Calculated properties

ordered Ba0.5Sr0.5Zr0.5Ti0.5O3 (space group F-43m)
functional: GGA-PBE
remark: doubtful: it includes the strain energy of another functional's geometry
excess enthalpy over a mechanical mixture of Fm-3m BaSrTi2O6 and Fm-3m BaSrZr2O6: 0.672 meV atom⁻¹